Relaxed structures from a DFT study of TiBr4 adsorbed on Al-terminated Al3Ti(110) precovered with 3.6 CH3CH(CH2)CH3 per nm²

They can include metastable forms and reference structures, such as a clean host or a free molecule. Learned potentials proposed many of the starting structures, and made any amorphous part.

A slab (Al66Br4C20H45Ti19, net moment 0.2 μB), relaxed in rev-vdW-DF2 with the first 48 atoms held:
154
Lattice="10.842 0 0 -2.7105 12.9145 0 0 0 27.5" pbc="T T F"
Al 1.355 2.152 6
Al 4.066 2.152 6
Al 6.776 2.152 6
Al 9.487 2.152 6
Al -1.355 6.457 6
Al 1.355 6.457 6
Al 4.066 6.457 6
Al 6.776 6.457 6
Al -1.355 10.762 6
Al 1.355 10.762 6
Al 4.066 10.762 6
Al 6.776 10.762 6
Al 0 0 7.355
Ti 2.711 0 7.355
Al 5.421 0 7.355
Ti 8.132 0 7.355
Ti 0 4.305 7.355
Al 2.71 4.305 7.355
Ti 5.421 4.305 7.355
Al 8.132 4.305 7.355
Al 0 8.61 7.355
Ti 2.711 8.61 7.355
Al 5.421 8.61 7.355
Ti 8.131 8.61 7.355
Al 1.355 2.152 8.71
Al 4.066 2.152 8.71
Al 6.776 2.152 8.71
Al 9.487 2.152 8.71
Al -1.355 6.457 8.71
Al 1.355 6.457 8.71
Al 4.066 6.457 8.71
Al 6.776 6.457 8.71
Al -1.355 10.762 8.71
Al 1.355 10.762 8.71
Al 4.066 10.762 8.71
Al 6.776 10.762 8.71
Ti 0 0 10.066
Al 2.711 0 10.066
Ti 5.421 0 10.066
Al 8.132 0 10.066
Al 0 4.305 10.066
Ti 2.71 4.305 10.066
Al 5.421 4.305 10.066
Ti 8.132 4.305 10.066
Ti 0 8.61 10.066
Al 2.711 8.61 10.066
Ti 5.421 8.61 10.066
Al 8.131 8.61 10.066
Al 4.049 2.155 11.335
Al 9.472 2.153 11.322
Al 4.061 6.457 11.319
Al 9.483 6.458 11.335
Al -1.331 10.76 11.354
Al 1.377 10.766 11.403
Al 4.08 10.761 11.362
Al 1.333 2.138 11.497
Al 6.759 2.149 11.485
Al 1.354 6.449 11.49
Al 6.767 6.457 11.498
Al 6.797 10.771 11.483
Ti -0.056 4.293 12.739
Ti 5.365 4.301 12.734
Ti 8.174 8.618 12.749
Ti 5.428 12.908 12.739
Ti 2.738 8.621 12.755
Ti 0.025 12.904 12.753
Al 5.445 0.038 12.969
Al 2.642 4.296 12.98
Al 8.062 4.305 12.988
Al 0.04 8.567 12.988
Al 5.465 8.629 12.995
Al -2.697 12.886 12.981
Al 9.473 2.134 13.912
Al 4.049 2.151 13.943
Al 4.052 6.452 13.908
Al 9.464 6.452 13.935
Al -1.304 10.759 13.987
Al 4.064 10.791 13.989
Al 1.378 10.751 14.062
Al 1.356 2.158 14.359
Al 6.761 2.197 14.353
Al 1.332 6.429 14.354
Al 6.767 6.5 14.361
Al 6.815 10.698 14.355
H -0.744 7.966 16.227
H 4.846 8.33 16.17
H -1.322 10.328 16.211
C 6.728 1.916 16.358
C 1.093 2.064 16.365
H 3.735 2.956 16.425
H 8.869 3.716 16.439
H 4.529 5.832 16.436
C 6.656 6.227 16.362
C 1.471 6.258 16.365
C 6.658 10.996 16.354
H 6.145 0.979 16.465
H 8.769 1.207 16.513
H 0.227 1.382 16.484
H 7.028 5.194 16.481
H 2.037 5.317 16.505
H 6.701 12.096 16.477
H 5.622 10.713 16.626
H 0.731 3.06 16.682
H -0.532 5.521 16.733
H 2.123 7.071 16.732
H 6.112 2.713 16.811
H 2.687 0.688 16.878
H 7.395 6.882 16.861
C 5.291 6.37 17.049
H -1.718 11.903 16.969
C 8.054 1.799 17.126
C -1.768 10.811 17.107
C 0.182 6.231 17.199
C -0.467 7.613 17.237
C 4.873 7.836 17.156
H 7.616 9.242 17.179
C 2.229 1.609 17.293
C 7.64 10.338 17.332
C 3.318 2.672 17.411
C 8.675 3.171 17.38
Br 2.16 11.024 17.518
H 3.88 7.945 17.617
H 0.236 8.351 17.657
H 5.593 8.383 17.785
H 9.627 3.085 17.923
H 2.914 3.593 17.862
H -1.377 7.62 17.858
H -1.103 10.537 17.938
H 4.154 2.323 18.037
H 7.995 3.792 17.988
H 7.477 0.039 18.287
H 5.542 4.647 18.377
C 5.284 5.716 18.436
C 7.866 1.055 18.451
H 0.895 4.733 18.629
C 0.457 5.743 18.627
H 0.906 0.51 18.656
C 1.689 1.282 18.693
C 7.224 10.62 18.783
H 4.295 5.804 18.916
H 8.817 0.974 19.003
H 6.182 10.319 18.965
H 7.299 11.697 19.004
H 7.148 1.593 19.092
H 6.023 6.208 19.091
H 1.166 6.419 19.134
H 1.246 2.183 19.152
H -0.468 5.713 19.226
H 2.49 0.925 19.36
H 7.868 10.083 19.498
Ti 2.092 10.772 19.881
Br 0.02 9.895 20.536
Br 3.766 9.282 20.556
Br 2.396 12.857 20.897

A slab (Al66Br4C20H45Ti19), relaxed in rev-vdW-DF2 with the first 48 atoms held:
154
Lattice="10.842 0 0 -2.7105 12.9145 0 0 0 27.5" pbc="T T F"
Al 1.355 2.152 6
Al 4.066 2.152 6
Al 6.776 2.152 6
Al 9.487 2.152 6
Al -1.355 6.457 6
Al 1.355 6.457 6
Al 4.066 6.457 6
Al 6.776 6.457 6
Al -1.355 10.762 6
Al 1.355 10.762 6
Al 4.066 10.762 6
Al 6.776 10.762 6
Al 0 0 7.355
Ti 2.711 0 7.355
Al 5.421 0 7.355
Ti 8.132 0 7.355
Ti 0 4.305 7.355
Al 2.71 4.305 7.355
Ti 5.421 4.305 7.355
Al 8.132 4.305 7.355
Al 0 8.61 7.355
Ti 2.711 8.61 7.355
Al 5.421 8.61 7.355
Ti 8.131 8.61 7.355
Al 1.355 2.152 8.71
Al 4.066 2.152 8.71
Al 6.776 2.152 8.71
Al 9.487 2.152 8.71
Al -1.355 6.457 8.71
Al 1.355 6.457 8.71
Al 4.066 6.457 8.71
Al 6.776 6.457 8.71
Al -1.355 10.762 8.71
Al 1.355 10.762 8.71
Al 4.066 10.762 8.71
Al 6.776 10.762 8.71
Ti 0 0 10.066
Al 2.711 0 10.066
Ti 5.421 0 10.066
Al 8.132 0 10.066
Al 0 4.305 10.066
Ti 2.71 4.305 10.066
Al 5.421 4.305 10.066
Ti 8.132 4.305 10.066
Ti 0 8.61 10.066
Al 2.711 8.61 10.066
Ti 5.421 8.61 10.066
Al 8.131 8.61 10.066
Al 6.787 2.168 11.327
Al 4.06 6.457 11.337
Al 6.779 10.781 11.316
Al 4.076 2.142 11.365
Al 1.375 2.153 11.373
Al 9.49 2.166 11.444
Al 1.345 10.743 11.379
Al -1.369 10.776 11.372
Al -1.349 6.449 11.549
Al 1.334 6.423 11.463
Al 6.786 6.461 11.475
Al 4.083 10.765 11.47
Ti 8.144 0.042 12.726
Ti 0.032 4.228 12.715
Ti 8.123 8.664 12.749
Ti 5.421 4.275 12.777
Ti 2.703 8.62 12.757
Ti 0.001 12.899 12.842
Al 8.131 4.312 12.901
Al 0.003 8.574 12.913
Al 2.739 12.817 12.918
Al 10.814 0.11 12.961
Al 2.724 4.295 12.967
Al 5.408 8.625 12.973
Al 6.787 2.074 13.924
Al 4.042 6.504 13.936
Al 6.761 10.782 13.901
Al 4.112 2.078 14.03
Al -1.413 10.79 14.017
Al 1.35 2.205 14.095
Al 1.367 6.525 14.146
Al 1.376 10.684 14.087
Al 6.79 6.503 14.265
Al 4.1 10.744 14.305
Al 9.417 2.289 14.417
Al 8.929 8.091 15.163
H 5.094 4.192 15.507
Ti -0.004 12.891 15.604
H 0.184 4.896 15.775
C 0.616 5.905 15.911
H 8.469 3.874 16.089
C 4.387 11.313 16.239
C 9.071 2.974 16.323
C 6.727 6.277 16.302
H -0.217 6.541 16.264
H 2.756 7.697 16.333
Br -2.147 11.79 16.346
H 5.311 11.915 16.279
Br 4.789 1.171 16.411
H 3.57 12.038 16.371
H 4.587 6.422 16.502
H 6.016 9.138 16.494
Br 1.612 2.128 16.581
C 5.146 4.353 16.602
H 2.548 5.243 16.565
H 7.534 5.578 16.581
Br 1.113 10.776 16.587
H 10.036 3.357 16.695
H 6.999 7.24 16.755
C 5.408 5.806 16.929
H -1.074 9.486 16.928
H 5.963 3.723 16.981
H 4.204 3.985 17.037
C 1.732 5.869 16.978
H 9.362 0.292 17.075
H 7.41 1.82 17.083
C -1.687 8.583 17.079
C 2.293 7.269 17.239
H 3.641 9.502 17.156
H 8.141 8.98 17.269
C 8.385 2.192 17.45
C 4.39 10.282 17.371
H 1.498 7.967 17.538
C 5.758 9.623 17.452
H 6.526 10.383 17.668
C 9.197 0.989 17.905
H 3.046 7.266 18.039
H 0.751 4.278 18.134
H 8.971 5.901 18.114
H -0.128 7.661 18.227
H 5.809 8.866 18.247
H 10.184 1.303 18.281
C 1.291 5.221 18.3
H 7.571 4.001 18.392
C -1.175 7.953 18.383
C 5.356 5.977 18.455
H 8.685 0.446 18.713
C 8.127 3.095 18.663
C 4.029 10.904 18.727
H 3.055 11.414 18.694
C 8.909 6.717 18.846
H 5.48 7.024 18.764
H 2.164 5.001 18.935
H 6.146 5.387 18.94
H 4.393 5.619 18.85
H 0.628 5.886 18.869
H 7.848 6.949 19.013
H 4.787 11.644 19.028
H 9.084 3.416 19.108
H -0.594 9.903 19.203
H 7.555 2.561 19.44
C -1.181 9.018 19.491
H 3.983 10.131 19.513
H 8.631 9.353 19.7
H 9.32 6.342 19.798
H -0.759 8.617 20.427

A slab (Al66Br4C20H45Ti19), relaxed in rev-vdW-DF2 with the first 48 atoms held:
154
Lattice="10.842 0 0 -2.7105 12.9145 0 0 0 27.5" pbc="T T F"
Al 1.355 2.152 6
Al 4.066 2.152 6
Al 6.776 2.152 6
Al 9.487 2.152 6
Al -1.355 6.457 6
Al 1.355 6.457 6
Al 4.066 6.457 6
Al 6.776 6.457 6
Al -1.355 10.762 6
Al 1.355 10.762 6
Al 4.066 10.762 6
Al 6.776 10.762 6
Al 0 0 7.355
Ti 2.711 0 7.355
Al 5.421 0 7.355
Ti 8.132 0 7.355
Ti 0 4.305 7.355
Al 2.71 4.305 7.355
Ti 5.421 4.305 7.355
Al 8.132 4.305 7.355
Al 0 8.61 7.355
Ti 2.711 8.61 7.355
Al 5.421 8.61 7.355
Ti 8.131 8.61 7.355
Al 1.355 2.152 8.71
Al 4.066 2.152 8.71
Al 6.776 2.152 8.71
Al 9.487 2.152 8.71
Al -1.355 6.457 8.71
Al 1.355 6.457 8.71
Al 4.066 6.457 8.71
Al 6.776 6.457 8.71
Al -1.355 10.762 8.71
Al 1.355 10.762 8.71
Al 4.066 10.762 8.71
Al 6.776 10.762 8.71
Ti 0 0 10.066
Al 2.711 0 10.066
Ti 5.421 0 10.066
Al 8.132 0 10.066
Al 0 4.305 10.066
Ti 2.71 4.305 10.066
Al 5.421 4.305 10.066
Ti 8.132 4.305 10.066
Ti 0 8.61 10.066
Al 2.711 8.61 10.066
Ti 5.421 8.61 10.066
Al 8.131 8.61 10.066
Al 6.772 2.147 11.321
Al 4.066 6.458 11.315
Al 4.069 10.756 11.312
Al 1.353 2.154 11.38
Al 4.06 2.152 11.355
Al 6.783 6.453 11.44
Al 1.352 10.748 11.38
Al -1.36 10.775 11.358
Al 9.461 2.184 11.508
Al 1.366 6.432 11.471
Al -1.344 6.481 11.467
Al 6.762 10.764 11.462
Ti 2.737 8.618 12.729
Ti 8.131 8.67 12.727
Ti 0.011 4.291 12.767
Ti 5.416 4.278 12.763
Ti 0.013 12.904 12.835
Ti 5.397 12.911 12.761
Al 2.709 4.285 12.943
Al 0.019 8.565 12.93
Al 5.443 8.605 12.887
Al 2.717 12.899 12.893
Al 10.793 0.028 13.025
Al 8.158 4.42 13.01
Al 6.828 2.142 13.919
Al 4.042 6.49 13.905
Al 4.062 10.77 13.907
Al 4.122 2.121 14.02
Al -1.377 10.757 14.035
Al 1.358 2.161 14.091
Al 1.392 10.667 14.08
Al 6.719 6.492 14.208
Al 1.417 6.449 14.275
Al -1.365 6.686 14.406
Al 6.71 10.655 14.363
Al 9.45 2.271 14.469
H 5.039 4.208 15.618
Ti 0.169 12.868 15.587
H -0.499 8.55 15.815
H 1.177 4.597 15.947
H 8.612 8.425 16.004
H 5.313 9.264 16.025
H 8.496 3.853 16.135
C 1.175 5.682 16.148
C -1.295 7.853 16.146
C 6.765 6.348 16.224
C 6.168 9.945 16.221
Br 4.983 1.173 16.33
H 5.186 12.602 16.263
C 9.185 3.019 16.371
Br -1.86 11.63 16.398
H 7.62 5.698 16.461
H 0.156 5.911 16.477
H 2.908 7.891 16.484
H 7.006 9.287 16.504
Br 1.745 2.052 16.581
H 4.666 6.441 16.557
H 7.024 7.353 16.579
Br 1.367 10.755 16.57
H 3.904 11.411 16.578
H -0.7 3.494 16.652
C 5.28 4.383 16.684
H 6.185 3.798 16.907
H 3.104 5.434 16.97
C 5.521 5.857 16.951
C 4.792 11.899 17.014
H 7.702 1.713 17.221
H 9.945 0.517 17.254
H 4.457 3.965 17.285
C 2.192 5.969 17.262
C 2.558 7.445 17.432
C 5.819 10.852 17.404
C 8.623 2.222 17.558
H 9.341 5.463 17.744
H 0.042 7.468 17.748
C -1.041 7.604 17.656
H 6.735 11.37 17.729
H 1.707 8.05 17.774
H 4.438 12.479 17.881
C 9.598 1.168 18.066
H 3.356 7.568 18.179
H -0.822 9.727 18.174
C 9.167 6.385 18.314
H 8.089 6.513 18.444
H 8.381 9.082 18.426
H 4.385 9.514 18.36
H 10.484 1.651 18.508
H 7.556 3.922 18.458
H 1.478 4.3 18.49
C 5.566 6.105 18.468
C -1.387 8.843 18.495
C 1.741 5.363 18.602
C 5.32 10.041 18.607
C 8.242 3.117 18.745
H 5.769 7.159 18.7
H 9.139 0.542 18.846
H 6.345 5.494 18.945
H 4.61 5.826 18.934
H 6.063 9.293 18.921
H 0.86 5.885 19.001
H 9.14 3.582 19.183
H -1.245 6.239 19.318
H 2.538 5.435 19.359
H 7.754 2.52 19.534
H 5.12 10.7 19.468
H -1.155 8.658 19.557

A slab (Al66Br4C20H45Ti19, net moment 0.1 μB), relaxed in rev-vdW-DF2 with the first 48 atoms held:
154
Lattice="10.842 0 0 -2.7105 12.9145 0 0 0 27.5" pbc="T T F"
Al 1.355 2.152 6
Al 4.066 2.152 6
Al 6.776 2.152 6
Al 9.487 2.152 6
Al -1.355 6.457 6
Al 1.355 6.457 6
Al 4.066 6.457 6
Al 6.776 6.457 6
Al -1.355 10.762 6
Al 1.355 10.762 6
Al 4.066 10.762 6
Al 6.776 10.762 6
Al 0 0 7.355
Ti 2.711 0 7.355
Al 5.421 0 7.355
Ti 8.132 0 7.355
Ti 0 4.305 7.355
Al 2.71 4.305 7.355
Ti 5.421 4.305 7.355
Al 8.132 4.305 7.355
Al 0 8.61 7.355
Ti 2.711 8.61 7.355
Al 5.421 8.61 7.355
Ti 8.131 8.61 7.355
Al 1.355 2.152 8.71
Al 4.066 2.152 8.71
Al 6.776 2.152 8.71
Al 9.487 2.152 8.71
Al -1.355 6.457 8.71
Al 1.355 6.457 8.71
Al 4.066 6.457 8.71
Al 6.776 6.457 8.71
Al -1.355 10.762 8.71
Al 1.355 10.762 8.71
Al 4.066 10.762 8.71
Al 6.776 10.762 8.71
Ti 0 0 10.066
Al 2.711 0 10.066
Ti 5.421 0 10.066
Al 8.132 0 10.066
Al 0 4.305 10.066
Ti 2.71 4.305 10.066
Al 5.421 4.305 10.066
Ti 8.132 4.305 10.066
Ti 0 8.61 10.066
Al 2.711 8.61 10.066
Ti 5.421 8.61 10.066
Al 8.131 8.61 10.066
Al 4.05 2.158 11.336
Al 9.473 2.154 11.319
Al 4.058 6.458 11.319
Al 9.48 6.46 11.33
Al -1.33 10.761 11.356
Al 1.376 10.768 11.402
Al 4.08 10.762 11.365
Al 1.334 2.137 11.493
Al 6.761 2.153 11.486
Al 1.351 6.447 11.493
Al 6.765 6.46 11.498
Al 6.797 10.771 11.482
Ti -0.057 4.291 12.738
Ti 5.363 4.31 12.734
Ti 8.173 8.62 12.747
Ti 5.428 12.91 12.741
Ti 2.735 8.623 12.757
Ti 0.027 12.909 12.75
Al 5.448 0.047 12.974
Al 2.64 4.298 12.978
Al 8.064 4.314 12.981
Al 0.042 8.574 12.996
Al 5.463 8.638 12.993
Al -2.697 12.882 12.979
Al 9.476 2.133 13.908
Al 4.057 2.157 13.944
Al 4.044 6.463 13.906
Al 9.465 6.467 13.931
Al -1.302 10.761 13.988
Al 4.06 10.797 13.995
Al 1.377 10.767 14.056
Al 1.361 2.147 14.346
Al 6.764 2.225 14.354
Al 1.324 6.434 14.362
Al 6.753 6.5 14.362
Al 6.815 10.695 14.36
H -1.359 10.262 16.221
C 1.112 2 16.35
H 4.645 8.108 16.292
H 0.646 8.796 16.261
C 6.811 1.985 16.363
H 3.677 3.125 16.363
H 8.973 3.789 16.395
C 1.456 6.05 16.36
C 6.739 6.243 16.365
C 6.633 10.952 16.365
H 6.234 1.05 16.497
H 0.333 1.22 16.459
H 8.861 1.285 16.457
H 1.086 5.015 16.463
H 7.248 5.27 16.473
H -1.182 7.097 16.49
H 6.666 12.05 16.514
H 4.684 5.595 16.551
H 2.541 6.005 16.562
H 5.596 10.655 16.618
H 0.64 2.941 16.683
H 6.205 2.785 16.823
H 7.406 6.992 16.827
H 2.822 0.786 16.869
H -1.724 11.825 17.02
C 8.16 1.873 17.093
C 5.406 6.219 17.123
H 2.195 8.611 17.111
C -1.796 10.731 17.129
C 1.115 8.429 17.194
H 7.568 9.183 17.178
C 2.294 1.672 17.272
C 8.78 3.246 17.337
C 4.831 7.626 17.269
C 7.605 10.276 17.342
C 3.289 2.827 17.357
C -0.728 6.768 17.447
C 0.785 6.956 17.402
H -1.013 5.72 17.612
Br 2.147 11.769 17.665
H 2.808 3.722 17.789
H 3.887 7.616 17.832
H 5.538 8.264 17.823
H 9.733 3.16 17.881
H 8.102 3.864 17.947
H 4.153 2.564 17.987
H 0.724 9.038 18.021
H -1.138 10.427 17.956
H -1.187 7.381 18.24
H 7.641 0.106 18.274
C 8.023 1.126 18.423
H 5.914 4.541 18.439
H 1.18 6.662 18.398
C 5.557 5.58 18.509
H 1.107 0.477 18.68
C 1.8 1.332 18.685
C 7.186 10.55 18.794
H 8.994 1.057 18.942
H 6.136 10.269 18.965
H 7.286 11.622 19.03
H 7.322 1.656 19.087
H 1.267 2.195 19.119
H 4.598 5.572 19.052
H 6.284 6.148 19.114
H 2.639 1.087 19.356
H 7.813 9.988 19.505
Ti 2.097 11.309 19.983
Br 3.58 9.557 20.454
Br -0.057 10.666 20.651
Br 5.413 0.318 21.168

A slab (Al66Br4C20H45Ti19, net moment 0.2 μB), relaxed in rev-vdW-DF2 with the first 48 atoms held:
154
Lattice="10.842 0 0 -2.7105 12.9145 0 0 0 27.5" pbc="T T F"
Al 1.355 2.152 6
Al 4.066 2.152 6
Al 6.776 2.152 6
Al 9.487 2.152 6
Al -1.355 6.457 6
Al 1.355 6.457 6
Al 4.066 6.457 6
Al 6.776 6.457 6
Al -1.355 10.762 6
Al 1.355 10.762 6
Al 4.066 10.762 6
Al 6.776 10.762 6
Al 0 0 7.355
Ti 2.711 0 7.355
Al 5.421 0 7.355
Ti 8.132 0 7.355
Ti 0 4.305 7.355
Al 2.71 4.305 7.355
Ti 5.421 4.305 7.355
Al 8.132 4.305 7.355
Al 0 8.61 7.355
Ti 2.711 8.61 7.355
Al 5.421 8.61 7.355
Ti 8.131 8.61 7.355
Al 1.355 2.152 8.71
Al 4.066 2.152 8.71
Al 6.776 2.152 8.71
Al 9.487 2.152 8.71
Al -1.355 6.457 8.71
Al 1.355 6.457 8.71
Al 4.066 6.457 8.71
Al 6.776 6.457 8.71
Al -1.355 10.762 8.71
Al 1.355 10.762 8.71
Al 4.066 10.762 8.71
Al 6.776 10.762 8.71
Ti 0 0 10.066
Al 2.711 0 10.066
Ti 5.421 0 10.066
Al 8.132 0 10.066
Al 0 4.305 10.066
Ti 2.71 4.305 10.066
Al 5.421 4.305 10.066
Ti 8.132 4.305 10.066
Ti 0 8.61 10.066
Al 2.711 8.61 10.066
Ti 5.421 8.61 10.066
Al 8.131 8.61 10.066
Al 4.048 2.152 11.331
Al 9.469 2.151 11.327
Al 4.059 6.46 11.318
Al 9.482 6.457 11.335
Al -1.331 10.762 11.348
Al 1.377 10.765 11.397
Al 4.08 10.767 11.364
Al 1.332 2.136 11.502
Al 6.756 2.159 11.49
Al 1.352 6.449 11.492
Al 6.765 6.46 11.486
Al 6.799 10.773 11.484
Ti -0.061 4.293 12.74
Ti 5.358 4.312 12.731
Ti 8.176 8.614 12.739
Ti 8.136 -0.001 12.757
Ti 2.736 8.623 12.753
Ti 0.024 12.901 12.752
Al 5.447 0.047 12.993
Al 2.634 4.302 12.987
Al 8.057 4.315 12.976
Al 0.042 8.566 12.99
Al 5.461 8.624 12.968
Al -2.7 12.893 12.986
Al 4.031 2.149 13.931
Al 9.461 2.143 13.921
Al 4.039 6.456 13.908
Al 9.462 6.454 13.936
Al -1.298 10.761 13.974
Al 4.075 10.787 13.991
Al 1.384 10.754 14.052
Al 6.76 6.527 14.341
Al 6.828 10.653 14.347
Al 1.343 2.168 14.377
Al 6.776 2.21 14.376
Al 1.328 6.434 14.363
H 4.744 8.371 16.107
H -1.209 10.262 16.153
C 6.625 6.333 16.345
H -0.689 8 16.262
C 1.023 2.024 16.375
C 6.38 2.408 16.364
H 5.898 3.398 16.447
H 4.51 5.873 16.432
C 1.437 6.201 16.371
C 6.781 10.901 16.353
H 8.618 0.753 16.453
H 0.222 1.262 16.458
H 5.568 1.669 16.522
H 3.524 3.195 16.521
H 8.997 3.373 16.501
H 1.965 5.237 16.482
H 7.034 5.32 16.492
H 6.892 11.991 16.475
H 0.557 2.974 16.698
H -0.598 5.531 16.694
H 5.743 10.675 16.661
H 2.114 6.977 16.772
H 7.341 7.026 16.822
H 2.729 0.801 16.916
C 5.257 6.448 17.03
H -1.606 11.801 16.983
C 4.797 7.902 17.105
H 7.747 9.121 17.124
C -1.648 10.703 17.075
C 0.139 6.197 17.191
C 2.172 1.666 17.332
C -0.453 7.6 17.265
C 7.768 10.212 17.301
Br 2.174 10.993 17.309
H 7.283 0.039 17.378
C 8.044 0.834 17.393
C 7.421 2.217 17.476
C 3.144 2.833 17.494
C 8.51 3.288 17.492
H 3.806 7.996 17.576
H 0.271 8.292 17.729
H 5.507 8.486 17.711
H 8.114 4.28 17.752
H -1.377 7.622 17.864
H -0.967 10.402 17.883
H 2.645 3.684 17.983
H 4.012 2.553 18.11
H 8.733 0.64 18.231
H 9.295 3.039 18.224
H 6.881 2.287 18.442
H 5.56 4.766 18.404
C 5.27 5.828 18.434
H 0.945 0.407 18.647
H 0.736 4.623 18.594
C 0.369 5.659 18.609
C 1.629 1.266 18.711
C 7.368 10.461 18.763
H 4.278 5.898 18.91
H 6.328 10.156 18.952
H 7.446 11.534 19.009
H 1.117 6.277 19.135
H 5.992 6.36 19.076
H 1.07 2.105 19.159
H -0.562 5.68 19.198
H 2.446 1 19.402
H 8.02 9.909 19.458
Ti 2.243 11.068 19.69
Br 5.606 0.303 20.359
Br 3.75 9.454 20.471
Br 0.121 10.586 20.558
